Simulation summary

[transition-state theory on rev-vdW-DF2//r²SCAN+rVV10] H-covered Si(110) surface, apart from the reacting sites, reaction Si2H6(g) → SiH3* + SiH3* (dissociative adsorption) at two top atoms that surface each other across a trough (bare Si and bare Si), periodic surface cell, 1.25 nm² (remark: r2SCAN+rVV10 missed its lab check on barriers; a barrierless path may exist): log10(rate/s⁻¹) per free site from the gas at 1 Torr, 400 °C = 1.6, log10(rate/s⁻¹) per free site from the gas at 1 Torr, 600 °C = 1.8, log10(rate/s⁻¹) per free site from the gas at 1 Torr, 800 °C = 2.0, log10(rate/s⁻¹) per free site from the gas at 1 Torr, 1000 °C = 2.2, log10[k(400 °C)/s⁻¹], starting from the adsorbed state = 9.0, log10[k(600 °C)/s⁻¹], starting from the adsorbed state = 9.5
[transition-state theory on HSE06-D3(BJ)//r²SCAN+rVV10] Si0.5Ge0.5(100) surface with OH on the Si atom and H on the Ge atom of every dimer, on alternating sides of the dimer row, etch step (*Ge)(*GeH)(*Si)Si(OH) + HCl(g) → (*Ge)(*GeH)SiCl(OH) + *SiH (HCl breaking the Si-Si back bond), initial d(Si–O) = 1.66 Å, d(Si–Si) = 2.36 Å, d(Si–Ge) = 2.40 and 2.47 Å at the reacting Si, 2.36 Å bond cleaved, 1.22 nm² supercell (remark: r2SCAN+rVV10 missed its lab check on barriers; a lower path may exist; one random arrangement of the alloy): log10(r/s⁻¹) for barrier crossing per vacant site from the gas at 1 Torr and 25 °C = -14.3, log10(r/s⁻¹) for barrier crossing per vacant site from the gas at 1 Torr and 250 °C = -7.2, log10(r/s⁻¹) for barrier crossing per vacant site from the gas at 1 Torr and 600 °C = -3.3, log base 10 of the per-second reaction rate constant of the adsorbed species at 25 °C = -12.0, log base 10 of the per-second reaction rate constant of the adsorbed species at 250 °C = -1.5, log base 10 of the per-second reaction rate constant of the adsorbed species at 600 °C = 4.1